Calculated properties

| Formula | Space group | Case | Theory | Remark | Surface energy σ [J/m^2] | observed |
|---|---|---|---|---|---|---|
| monoclinic Sn2Ge4Se3Te3 | Cm | (0 1 0) facet, 18.8-Å-thick slab | SevenNet-l3i5 (machine-learned potential) | - | 0.26 | - |
| rock-salt SiC | Fm-3m | (0 0 1) facet, 8.1-Å-thick slab | PW91 | doubtful: it includes the strain energy of another functional's geometry | 1.28 | SiC (hexagonal, P63mc): mean surface energy 3 J/m² |
| tetragonal WO3 | P4/ncc | (100) surface, 7.9 Å film | GGA-PBEsol | - | 0.94 | - |
| Nb2CN | C2/m | (010) surface, 7.9 Å film | r²SCAN | doubtful: it includes the strain energy of another functional's geometry | 2.79 | - |
| CaZn2As2 | P-3m1 | (10-11) surface, 9.7 Å film | r2SCAN+rVV10 | doubtful: it includes the strain energy of another functional's geometry | 1.00 | - |
| HfZrO4 | Pc | (010) surface, 15.0 Å film | MACE-MPA-0 (machine-learned potential) | - | 1.50 | - |
| KAgO2 | P21/c | (010) surface, 5.6 Å film | GGA-PBEsol | - | 0.78 | - |
| orthorhombic ScNbB2 | Pmn2_1 | (1 0 0) facet, 7.9-Å-thick slab | MACE-MPA-0 (machine-learned potential) | - | 2.33 | - |